DFT results

Crystal & Symmetry & Case & Method & Remark & Formation enthalpy [eV] \\
\hline
Sn2Si4C3Ge3 & P1 & neutral Sn-on-Ge antisite (next to 3 Si and 1 Sn), 24-atom cell, from the pure elements & DFT-PBEsol & - & 0.92 \\
orthorhombic CdZn6O7 & Imm2, no. 44 & neutral V_O center (site 2 of 4), 28-atom cell, chemical potentials of the pure elements & DFT (r2SCAN) & - & 4.20 \\
rhombohedral BiSb2Te4 & R-3m, no. 166 & neutral V_Bi center, 28-atom cell, chemical potentials of the pure elements & PET-OMAD-S (machine-learned potential) & doubtful: it includes the strain energy of another functional's geometry & 0.02 \\
Cd4S3Se & Pm & neutral Cd vacancy (site 2 of 4), 32-atom cell, from the pure elements & hybrid DFT (HSE06) & doubtful: it includes the strain energy of another functional's geometry & 5.35 \\